DFT results

- clean (100) surface of TiN, reaction [C6H6N]* + MoOCl4 → Cl* + [C6H6N]MoOCl3 at a full inhibitor layer of aniline (bound by aniline → C6H6N* + ½ H2; 4.5 per nm²), simulation cell cross-section 1.78 nm²: optB88-vdW//r²SCAN+rVV10 (remark: not checked against measurements; other bonds change too) reaction energy before product desorption, relative to the separated reactants -0.93 eV, reaction energy from the separated reactants to the separated products 0.13 eV
- CCHCH(O)CH2CC* → CCCH2CH(O)CC* + H* on W(110): RPBE//rev-vdW-DF2 (remark: not checked against measurements) reaction energy at infinite separation of the adsorbed species -0.15 eV
- clean Ru(0001), reaction Hf(NMe2)4 → C8H23HfN4* + H* (by C-H scission; Hf(NMe2)4 = tetrakis(dimethylamido)hafnium) at a full inhibitor layer of ethanethiol (bound by EtSH → C2H5S* + ½ H2; 6.3 per nm²), less one molecule per cell,, simulation cell cross-section 1.57 nm²: optB88-vdW//r²SCAN+rVV10 (remark: not checked against measurements; a product has no bond to the surface, and might desorb) reaction energy before product desorption, relative to the separated reactants 0.34 eV
- methyl-functionalized amorphous SiO2 (model of SiOCH) with 2.8 Si-CH3/nm² and 1.4 OH/nm², reaction O-H* + Ru(cymene)(chd) → O-Ru(chd)(cymene·H)* (Ru(cymene)(chd) = (1,3-cyclohexadiene)(p-cymene)ruthenium) at a full inhibitor layer of acetic acid (bound by AcOH + OH* → C2H3O2* + H2O; 0.7 per nm²), simulation cell cross-section 1.45 nm²: r²SCAN+rVV10 (remark: not checked against measurements; one patch of a glass that a learned potential made; the slab may have a lower form) reaction energy before product desorption, relative to the separated reactants 0.65 eV
- the reaction Ti(CH3)* → Ti(CH2)* + H* on Si-terminated C54-TiSi2(111): rev-vdW-DF2 (remark: this method puts whole depositions too far uphill) reaction energy at infinite separation of the adsorbed species 0.22 eV
- (CH3)3CNH2* + O* → CH3C(CH2)(CH3)NH2* + OH* step on the (110) surface of Mo: optB88-vdW//rev-vdW-DF2 (remark: not checked against measurements) reaction energy at infinite separation of the adsorbed species 0.64 eV
- reaction Ni(acac)2* → Ni(acac)* + acac* on Si-terminated NiSi2(111), acac: acetylacetonate: rev-vdW-DF2 (remark: this method puts whole depositions too far uphill) reaction energy at infinite separation of the adsorbed species -1.74 eV
- CH3CH2C* → CH3CHC* + H* on Rh(111): rev-vdW-DF2 (remark: not checked against measurements) reaction energy at infinite separation of the adsorbed species 0.09 eV
- Si2Cl6(ads) → 2 SiCl3(ads) on CoSi(100) with Co/Si termination: optB88-vdW//rev-vdW-DF2 (remark: not checked against measurements) reaction energy at infinite separation of the adsorbed species -1.20 eV
- reaction AlCpCl* → Al(Cp)* + Cl* on Al-terminated γ-TiAl(110): optB88-vdW//rev-vdW-DF2 (remark: this method puts whole depositions too far uphill) reaction energy at infinite separation of the adsorbed species 0.28 eV
- otherwise H-covered Si(001)-(2×1) with SB steps (rebonded), reaction AsH2* + H* → AsH* + H2(g) (elimination from an adsorbed fragment; the group's H leaves with the other site's H) at two neighbouring rebonded atoms at a step's foot (Si-AsH2 and Si-H), periodic surface cell, 4.73 nm²: r²SCAN+rVV10 (remark: not checked against measurements; the path's product lies well above the lowest) ΔE(ads. products), pre-desorption reaction energy 2.00 eV
- reaction SiH2N(CH3)2* → N(CH3)2* + SiH2* on Si-terminated MnP-type RhSi(011) (axes b < a < c): optB88-vdW//rev-vdW-DF2 (remark: not checked against measurements) reaction energy at infinite separation of the adsorbed species 0.52 eV